Computed values

Q: What does HSE give for MgSn2Cl6 [C2/m]?
A: The theoretical smallest direct gap is 4.278 eV and the hole mass (harmonic mean over directions) is 2.031 m_e.

Task: estimate the r²SCAN result for LaFeN2 [P3121].
Answer: lattice constant a 5.544 Å, lattice constant c 6.520 Å, density 6.393 g/cm³ and mean distance to the nearest neighbour 2.010 Å